PBE+U run on FeZnMn4O8 [F-43m] finished: maximum site-projected spin moment = 4.180 μB